Task: estimate the HSE06 result for the (110) surface of Rb2Te5 [C2/m] (6.7 Å film).
Answer: E_surf 0.1 J/m^2

Q: What does HISS give for Sc2Ge2Se5(010) surface [Cm] (5.5 Å thick film) (remark: doubtful: it includes the strain energy of another functional's geometry)?
A: The E_surf is 0.2 J/m^2.

Task: estimate the HSE06 result for the (110) surface of W5Mo [P4/mmm] (4.5 Å film) (remark: doubtful: it includes the strain energy of another functional's geometry).
Answer: E_surf 3.5 J/m^2

Q: What does r2SCAN give for In5Te2Se2S(11-20) surface [R3m] (6.2 Å thick film)?
A: The E_surf is 0.3 J/m^2.